Within DFT-HSE06, a complex of a Cr interstitial and a substitutional Ga impurity in c-Si (charge 0, spin 5/2, about C3v symmetry, nucleus: Si with 4 Si at 2.35 to 2.42 Å and 1 Cr at 2.76 Å, 2.76 Å from the atom with the most spin, mean of 3 alike) (remark: the isotropic part lacks core polarization) is found to have a principal ²⁹Si hyperfine value (smallest in size) of -1.03 MHz, a principal ²⁹Si hyperfine value (middle in size) of 2.80 MHz and a principal ²⁹Si hyperfine value (largest in size) of 3.25 MHz. Within DFT-HSE06, Mo incorporated on the Si sublattice in 3C-SiC [F-43m, cubic] (3C polytype, charge +1, spin 1/2, about D2d symmetry, nucleus: Si with 4 C at 1.88 to 1.89 Å, 5.34 Å from the atom with the most spin, mean of 8 alike) (remark: the isotropic part lacks core polarization) is found to have a principal ²⁹Si hyperfine value (smallest in size) of -1.18 MHz, a principal ²⁹Si hyperfine value (middle in size) of -1.24 MHz and a principal ²⁹Si hyperfine value (largest in size) of -1.53 MHz.